- Ba2SrFeO6 (space group I4/m): PBEsol+DMFT maximum PM-phase persistent d-shell moment 2.661 μ_B, largest instantaneous d-electron local moment 2.958 μ_B
- In₂AlSb₃ (indium aluminum antimonide) (space group Cmc2₁), Zn_Al center, on 1 of 4 sublattice sites: PBEsol ΔE_sub 0.18 eV
- Mg14AgIn (space group P4/mmm), neutral N interstitial, 32-atom cell: HSE12 electronic density of states near the Fermi level (within about 0.4 eV) 0.335 states/eV per atom
- ordered Cs₀.₇₅K₀.₂₅Au (space group Im3̄m): AM05 theoretical E_g 0.27 eV
- Sn₃SbBi₃ (space group P1̄), v_Bi⁰ center (next to 2 Bi, 1 Sb and 3 Sn), pure-element reservoirs, 28-atom supercell: HSE06 (remark: doubtful: it includes the strain energy of another functional's geometry) E_f 0.76 eV
- 4H(b)-TaSe₂, Pd_Ta center (site 2 of 2), on 1 of 12 sublattice sites: r2SCAN electronic density of states near the Fermi level (within about 0.4 eV) 0.569 states/eV per atom
- NbWMo₄ intermetallic (space group Cmm2), (100) surface plane, 9.5 Å thin film: HSE06 theoretical E_g 0.00 eV
- Ti₅Se₄ (titanium selenide) (space group I4/m), Si_Ti center (12-fold site), on 1 of 15 sublattice sites: SOGGA11 electronic density of states near the Fermi level (within about 0.4 eV) 0.739 states/eV per atom
- Ti₂CN (space group P1̄), P_C center (site 1 of 2), on 1 of 6 sublattice sites: MS-PBEl electronic density of states near the Fermi level (within about 0.4 eV) 0.332 states/eV per atom
- LiTaCoAl intermetallic (space group F4̄3m): PBEsol theoretical minimum vertical band gap 1.303 eV
- MgHgZn₂S₄ (magnesium mercury zinc sulfide) (space group I4̄2m), Cu_Hg center, on 1 of 4 sublattice sites: PBEsol ΔE_sub 0.58 eV
- TiCoSi (space group P-62m): PBEsol (remark: doubtful: the average over energy may be far from the value at the Fermi level itself, and can even change the other way) electronic density of states near the Fermi level (within about 0.4 eV) 0.706 states/eV per atom
- TaPd2Zn (space group P4/mmm), (110) surface, 4.0 Å film: r2SCAN mean NN distance 2.673 Å, vertical distance between the film's topmost and bottommost nuclei 2.047 Å, shortest interatomic distance 2.661 Å
- Ni₃Al₂ intermetallic (space group Fdd2), Co_Ni center (site 1 of 2), on 1 of 18 sublattice sites: HSE06 electronic density of states near the Fermi level (within about 0.4 eV) 0.392 states/eV per atom
- Mg₃CdSn₂O₈ (magnesium cadmium tin oxide) (space group Imm2), v_O⁰ center (next to 1 Cd, 1 Mg and 2 Sn), 28-site supercell: HSE06 average outward relaxation of the first-neighbor shell around the defect -0.099 Å, maximum host-atom displacement Δr_max 0.438 Å
- Mg₂MnCl₆ (magnesium manganese chloride) (space group C2/m), 2D form, 2-layer-thick film: rVV10 theoretical E_g 1.83 eV
- TlCuMnSe₂ (thallium copper manganese selenide) (space group I4̄m2), v_Cu⁰ center, pure-element reservoirs, 25-atom supercell: r2SCAN+rVV10 (remark: not the ground state; doubtful: it includes the strain energy of another functional's geometry) E_f 0.10 eV
- Na₂B₂Se₇ (space group P1̄), K_Na center, on 1 of 8 sublattice sites: r2SCAN ΔE_sub -0.52 eV
- Hf₃NbC₂Si₂(112̄0) surface (space group P3m1), 8.0 Å thin film: TM electron work function 3.54 eV
- LaPtGa3 (space group I4mm): HSE06 theoretical E_g 0.00 eV
- Ta₂Co₂AlSb (tantalum cobalt aluminum antimonide) (space group I4̄2d), (110) surface plane, 10.2 Å thin film: optPBE-vdW (remark: doubtful: it includes the strain energy of another functional's geometry) surface formation energy 2.35 J m⁻²
- YCuPbS₃ (yttrium copper lead sulfide) (space group Pnma): HSE06 theoretical max. energy gap near E_F 2.550 eV, theoretical E_LUMO − E_HOMO 2.550 eV
- HfZrTaS₆ (hafnium zirconium tantalum sulfide), Br_S center (next to 1 Hf and 2 Zr) in a sheet, on 1 of 18 sublattice sites: PBEsol ΔE_sub -0.03 eV
- MnAl₆Si₂ (manganese aluminum silicide) (space group P6̄2m): HSE12s theoretical E_g 0.00 eV